First-principles data

1. olivine-type Ca2SiSe4: r2SCAN V/N 28.3 A^3/atom
2. Rb4Co2W2N7 (P-1, no. 2): r2SCAN V/N 19.4 A^3/atom
3. Ru3IrGaGe3 (R3), (01-12) surface: r2SCAN surface energy σ 1.81 J m-2
4. AgTh2V3O12 (I41/amd, no. 141): r2SCAN magnetization M 0.00 μ_B/atom
5. Cd2Be5Te7 (I-4m2, no. 119), (001)-oriented surface: r2SCAN+rVV10 surface energy σ 0.67 J m-2
6. MgTi2O2(PO4)2 (P21/c): r2SCAN+rVV10 mass density 3.32 g/cc, decomposition energy ΔEd (compound minus competing phases) -9 meV atom⁻¹, cohesive energy per atom 6.11 eV per atom
7. SnGeO4 (P2/c, no. 13): r2SCAN V/N 10.4 A^3/atom
8. Ag3Ga2Te5 (C2, no. 5): r2SCAN formation enthalpy -0.26 eV per atom